Relaxed structures from a DFT study of one impact of a neutral 5 eV Cl atom on bare Ru(0001); incident along the normal, on a line that passes 0.77 Å from Ru at the top and 1.30 Å from Ru 2.0 Å below the top

They can include metastable forms, forms that only their symmetry keeps from distorting, and reference structures, such as a clean host or a free molecule. Many lattices were held, and may come from another functional. Learned potentials proposed many of the starting structures, and made any amorphous part.

A slab after an impact (1 Cl and 140 Ru atoms), relaxed in r2SCAN with the first 28 atoms held:
141
Lattice="9.3427 -10.788 0 14.014 2.697 0 0 0 22.4" pbc="T T F"
Ru 10.121 -9.439 2
Ru 14.793 -9.439 2
Ru 7.786 -8.091 2
Ru 12.457 -8.091 2
Ru 17.128 -8.091 2
Ru 21.8 -8.091 2
Ru 10.121 -6.742 2
Ru 14.793 -6.742 2
Ru 19.464 -6.742 2
Ru 7.786 -5.394 2
Ru 12.457 -5.394 2
Ru 17.128 -5.394 2
Ru 5.45 -4.045 2
Ru 10.121 -4.045 2
Ru 14.793 -4.045 2
Ru 19.464 -4.045 2
Ru 3.114 -2.697 2
Ru 7.786 -2.697 2
Ru 12.457 -2.697 2
Ru 17.128 -2.697 2
Ru 5.45 -1.348 2
Ru 10.121 -1.348 2
Ru 14.793 -1.348 2
Ru 3.114 0 2
Ru 7.786 0 2
Ru 12.457 0 2
Ru 10.121 1.349 2
Ru 14.793 1.349 2
Ru 8.563 -9.439 4.049
Ru 13.237 -9.439 4.049
Ru 10.9 -8.09 4.047
Ru 15.572 -8.092 4.046
Ru 20.243 -8.092 4.048
Ru 8.564 -6.743 4.044
Ru 13.235 -6.742 4.048
Ru 17.906 -6.743 4.046
Ru 6.229 -5.396 4.046
Ru 10.9 -5.393 4.047
Ru 15.571 -5.393 4.047
Ru 20.243 -5.393 4.046
Ru 3.894 -4.045 4.047
Ru 8.565 -4.045 4.046
Ru 13.237 -4.044 4.046
Ru 17.908 -4.046 4.046
Ru 6.229 -2.697 4.047
Ru 10.899 -2.697 4.046
Ru 15.57 -2.697 4.046
Ru 3.894 -1.349 4.046
Ru 8.565 -1.349 4.046
Ru 13.237 -1.349 4.044
Ru 1.557 0 4.045
Ru 6.228 0.001 4.045
Ru 10.899 -0.001 4.047
Ru 15.571 -0.001 4.049
Ru 8.563 1.349 4.046
Ru 13.235 1.348 4.046
Ru 10.122 -9.44 6.196
Ru 14.793 -9.44 6.199
Ru 7.786 -8.091 6.198
Ru 12.457 -8.09 6.198
Ru 17.129 -8.091 6.197
Ru 21.8 -8.091 6.198
Ru 10.122 -6.74 6.198
Ru 14.794 -6.744 6.197
Ru 19.465 -6.741 6.197
Ru 7.786 -5.394 6.198
Ru 12.455 -5.393 6.195
Ru 17.129 -5.394 6.197
Ru 5.452 -4.045 6.195
Ru 10.122 -4.047 6.205
Ru 14.793 -4.046 6.198
Ru 19.464 -4.045 6.198
Ru 3.115 -2.697 6.198
Ru 7.784 -2.697 6.204
Ru 12.457 -2.697 6.198
Ru 17.127 -2.697 6.196
Ru 5.452 -1.35 6.197
Ru 10.123 -1.347 6.205
Ru 14.792 -1.348 6.199
Ru 3.114 0.001 6.195
Ru 7.785 0 6.198
Ru 12.455 -0.001 6.197
Ru 10.121 1.347 6.195
Ru 14.794 1.349 6.196
Ru 8.569 -9.442 8.35
Ru 13.231 -9.441 8.349
Ru 15.571 -8.091 8.35
Ru 17.91 -6.739 8.347
Ru 6.231 -5.394 8.349
Ru 15.573 -5.397 8.346
Ru 20.243 -5.394 8.349
Ru 8.559 -4.057 8.347
Ru 17.904 -4.045 8.347
Ru 10.913 -2.696 8.347
Ru 15.571 -2.697 8.35
Ru 8.557 -1.338 8.347
Ru 15.572 0.005 8.348
Ru 10.895 -8.09 8.352
Ru 20.238 -8.093 8.351
Ru 8.565 -6.739 8.352
Ru 13.237 -6.738 8.352
Ru 10.908 -5.404 8.353
Ru 3.897 -4.048 8.351
Ru 13.236 -4.043 8.35
Ru 6.216 -2.698 8.352
Ru 3.897 -1.344 8.354
Ru 13.233 -1.35 8.353
Ru 1.558 0 8.351
Ru 6.231 -0.002 8.351
Ru 10.906 0.011 8.353
Ru 8.564 1.347 8.351
Ru 13.238 1.343 8.353
Ru 10.115 -9.438 10.398
Ru 14.789 -9.435 10.399
Ru 7.786 -8.095 10.398
Ru 12.462 -8.088 10.395
Ru 17.131 -8.089 10.399
Ru 21.802 -8.09 10.395
Ru 10.124 -6.757 10.402
Ru 14.788 -6.742 10.396
Ru 19.462 -6.745 10.396
Ru 7.77 -5.427 10.392
Ru 12.473 -5.399 10.399
Ru 17.132 -5.392 10.395
Ru 5.436 -4.055 10.4
Ru 10.117 -4.041 10.392
Ru 14.795 -4.046 10.401
Ru 19.458 -4.047 10.4
Ru 3.117 -2.697 10.395
Ru 7.793 -2.697 10.39
Ru 12.497 -2.696 10.393
Ru 17.134 -2.698 10.395
Ru 10.118 -1.353 10.392
Ru 5.433 -1.344 10.401
Ru 14.795 -1.348 10.398
Ru 3.12 0 10.397
Ru 7.769 0.035 10.392
Ru 12.472 0.008 10.401
Ru 14.79 1.346 10.398
Ru 10.116 1.364 10.4
Cl 9.332 -2.701 12.361
